{"formula": "ruthenium metal (Ru)", "sg": "P6₃/mmc, no. 194", "case": "solute W on the (0001) surface, non-reconstructed (011̄9) vicinal with terraces of mean width 10.5 Å bounded alternately by A and B steps, W dopant on Ru sites in the edge row of the close-packed A step (square-faceted riser), line density 1 per 8.1 Å of step", "xc": "RPBE on rescaled PBEsol geometries", "local magnetic moment on W [Bohr magnetons]": 0.0}
{"formula": "ruthenium monosilicide (RuSi)", "sg": "Pm3̄m, no. 221", "case": "added W atom, on a Si site, having kicked out the Si atom", "xc": "DFT (r2SCAN)", "local magnetic moment on W [Bohr magnetons]": 0, "relaxation volume [Å^3]": 31.4, "shortest tungsten-silicon distance [angstrom]": 2.50, "shortest tungsten-ruthenium distance [angstrom]": 2.61}